crystal, case, theory, remark, maximum total electron ionization cross section σ_max [Å²]
gaseous ZnH(OtBu), name: (tert-butoxo)hydridozinc, binary-encounter-Bethe (BEB) theory on G0W0 levels//ωB97X-D3(BJ), this method missed its lab check, 16.5